First-principles data

With evGW0@r2SCAN, we obtain for Zn2Si2PAs3 (C2) (+1% biaxial strain in the (001) plane) a calculated band gap of 1.8 eV.

With HSE06, we obtain for wurtzite BN (ε_[11-20] = -3%, uniaxial) a calculated band gap of 6.4 eV. When unstrained BN (h-BN, P63/mmc) is measured, the band gap is 5.9 eV (approximate).